## rhombohedral Rb$_2$In$_2$O$_3$ in R32, rhombohedral
r²SCAN+rVV10 results
B$_0$: 52 GPa

## Zr6N5 in C2/m, (10-1) surface
r2SCAN results
E$_{vac}$ − E$_F$: 2.68 eV

## HfNNbO3 in P2_1
r2SCAN results
mass per unit volume: 8.23 g/cm³
energy relative to the most stable decomposition products: 54 meV atom⁻¹
cohesion energy: 7.19 eV per atom

## orthorhombic Sc$_2$TaC$_3$ in Immm, orthorhombic
r2SCAN results
cell volume per atom: 11.9 Å³ per atom

## orthorhombic Ca$_2$LaIr in Pnma, orthorhombic
r²SCAN, for the best-conducting or the mean polarisation results
remark: above a zero of ε1 at 0.15 eV that is too damped to count
lowest plasmon energy for the most conductive or the average polarisation: 11.32 eV

## CuBe2CrO4 in P-3m1, temperature: 300
r²SCAN+U results
relative weight of four-phonon processes in the scattering of heat-conducting phonons at 300 K (r2SCAN+U Boltzmann transport): 6.7 %
thermal-conductivity-weighted median phonon mean free path Λ$_{50}$ at 300 K (Boltzmann transport, r2SCAN with Hubbard U): 60.8 nm

## KPb4V3O12 in P63
r²SCAN+U results
net magnetization: 0.00 μB/atom

## rhombohedral Ag$_3$Au$_3$Nb$_2$Te$_8$ (01-12) surface in R3m, rhombohedral
r²SCAN+rVV10 results
E$_{surf}$: 0.45 J/m^2

## rock-salt indium monotelluride (311) surface
r2SCAN results
E$_{surf}$: 0.28 J/m^2

## brannerite-type magnesium metavanadate
r²SCAN+U results
B$_0$: 60 GPa

## Pb2MnO4 in P-421c
r²SCAN+U results
calculated energy band gap: 1.68 eV

## Li3MgHf12N16 in Im-3m, elements: Hf and Li
r2SCAN results
formation energy E$_f$ of the most favorable Hf–Li swap defect: -0.04 eV

## rhombohedral CuNbO$_3$ in R3c, rhombohedral
r²SCAN+U results
mass per unit volume: 6.08 g/cm³
energy relative to the most stable decomposition products: 53 meV atom⁻¹

## orthorhombic (NO$_2$)NbF$_6$ (011) surface in Cmmm, orthorhombic
r²SCAN+rVV10 results
E$_{surf}$: 0.27 J/m^2

## LiCaTiTaO6 in P42/n
r2SCAN results
net magnetization: 0.00 μB/atom

## hexagonal beryllium telluride in P6$_3$mc, hexagonal
derived from HSE06 and from r²SCAN's bands fitted to HSE06's (with spin-orbit coupling) results
calculated band gap in the presence of spin-orbit coupling: 2.58 eV
expt.: BeTe (zinc blende, F-43m): band gap 2.8 eV (300 K, indirect, optical reflection)

## orthorhombic In$_3$SnO$_6$ in Ibca, orthorhombic
r²SCAN, from the optical spectrum results
ω$_p$,intra: 3.02 eV

## Mg4P6N12Te in R3m
derived from first-order quasi-harmonic phonons in HSE06 (with r²SCAN's k-mesh correction) results
HSE06-calculated strength of the thermoelastic relaxation at 300 K: 1.17 parts per thousand

## LaScNi2Bi2 in P-4m2, temperature: 300, bands: hse06
Boltzmann transport with scattering in proportion to the density of states (r²SCAN's bands fitted to HSE06's, with spin-orbit coupling) results
undoped Seebeck coefficient at 300 K (scattering rate proportional to the DOS): 307 μV/K

## rhombohedral PtGa$_2$Te$_2$ in R-3m, rhombohedral
r2SCAN results
cell volume per atom: 24.8 Å³ per atom

## monoclinic Ca$_5$Sm$_2$Rh in C2/m, monoclinic
r²SCAN, for the best-conducting or the mean polarisation results
lowest plasmon energy for the most conductive or the average polarisation: 9.77 eV

## trigonal NaBaCu$_2$Sb$_2$ (10-12) surface in P-3m1, trigonal
r²SCAN+rVV10 results
remark: perhaps lowered by a distortion
E$_{surf}$: 0.54 J/m^2

## orthorhombic VGaSi in Cmcm, orthorhombic
r²SCAN+D4, with independent particles results
imaginary refractive index k of the film at 365 nm: 2.41
real part of the film's complex refractive index at 365 nm: 3.66

## rhombohedral K$_2$InHf$_2$O$_2$N$_3$ in R-3m, rhombohedral, temperature: 300
HSE06 results
largest eigenvalue of the κ$_l$ tensor at 300 K (HSE06 + BTE): 15.02 W/m·K
isotropic average of κ$_l$ at 300 K in the absence of isotopic disorder (HSE06 Boltzmann transport calculation): 11.03 W/m·K
fraction of the scattering of heat-carrying phonons arising from four-phonon (4ph) processes in an HSE06 Boltzmann transport calculation at 300 K: 8.5 %
phonon mean free path at 50% cumulative lattice thermal conductivity at 300 K (BTE, HSE06): 21.5 nm
κ$_L$ along a at 300 K (HSE06, BTE): 15.02 W/m·K
lattice contribution to the thermal conductivity along b at 300 K (Boltzmann transport, HSE06 hybrid functional): 15.02 W/m·K

## monoclinic NbSe$_2$I$_2$ in C2/m, monoclinic
r²SCAN+D4 results
shear modulus: 12 GPa
elastic modulus (E): 30 GPa

## rock-salt yttrium monotelluride
r²SCAN+rVV10 results
shear modulus: 27 GPa
elastic modulus (E): 71 GPa

## hexagonal molybdenum mononitride in P6$_3$/mmc, hexagonal
r2SCAN results
intrinsic (phonon-limited) resistivity along the easy transport direction at 300 K: 14.03 μΩ-cm

## hexagonal Mg$_2$PbAs$_2$ in P6$_3$/mmc, hexagonal
Boltzmann equation in r²SCAN+rVV10 results
off-diagonal share of the lattice thermal conductivity at 300 K from r2SCAN Boltzmann transport: 13.00 %
r2SCAN Boltzmann-transport lattice thermal conductivity anisotropy (highest/lowest direction) at 300 K: 1.15
lowest directional κ$_L$ at 300 K (r2SCAN, phonon BTE): 0.86 W/m·K
r2SCAN BTE mode-averaged phonon linewidth normalized by frequency at 300 K: 4.90 %
mean phonon thermal conductivity κ$_{ph}$ at 300 K calculated using r2SCAN with van der Waals corrections: 0.91 W/m·K

## ScTi2Ge2N6 in R-3m, spin-orbit: if heavy
r2SCAN results
line resistivity at 8 nm linewidth and 300 K (square cross-section, r2SCAN with any spin-orbit coupling correction): 55.8 μΩ-cm

## triclinic V$_2$SiTe$_4$ in P-1, triclinic
r²SCAN+rVV10 results
largest local moment: 1.25 μB
magnetisation μ$_{0M}$: 0.00 T
energetic preference for ferromagnetism over the lowest-lying alternative ordering: -83 meV per magnetic atom

## triclinic Ag$_3$CuSi$_2$Te$_6$ (010) surface in P1, triclinic
r²SCAN+rVV10 results
E$_{surf}$: 0.40 J/m^2

## orthorhombic lithium titanyl arsenate in Cmme, orthorhombic
HSE06+D3 results
calculated direct band gap: 5.89 eV
calculated band gap in the presence of spin-orbit coupling: 5.38 eV
mass per unit volume: 3.83 g/cm³
energy relative to the most stable decomposition products: 58 meV atom⁻¹